{"formula": "SnGe3SeTe3", "sg": "Pm", "case": "-0.5% isotropic strain within the (001) plane", "xc": "r²SCAN+rVV10", "computed band gap [eV]": 0.30}
{"formula": "AuInGa2", "sg": "P4/mmm", "xc": "HSE", "computed band gap [eV]": 0.00}
{"formula": "CsAu2F3", "sg": "Immm", "xc": "HSE", "remark": "doubtful: it relaxed to a cell whose proportions differ from the given one's by over 8%", "computed band gap [eV]": 1.55}
{"formula": "CdAs2", "sg": "I4122", "case": "-2.25% uniaxial strain along [110], other dimensions held", "experiment": "unstrained CdAs2 (I4122): band gap 1.0 eV (298 K)", "xc": "LDA", "computed band gap [eV]": 0.20}
{"formula": "CsTl2InBr4", "sg": "P2/m", "case": "with the lattice vectors of RbTl2InBr4", "xc": "HSE", "computed band gap [eV]": 2.72}
{"formula": "SnGe", "sg": "Cm", "xc": "HISS", "remark": "doubtful", "computed band gap [eV]": 0.38}
{"formula": "GeSiC2", "sg": "R3m", "case": "[0001] axis strained uniaxially by +0.5%", "xc": "HSE", "computed band gap [eV]": 1.10}
{"formula": "In2B2PSbAs2", "sg": "Pm", "xc": "WC", "computed band gap [eV]": 0.00}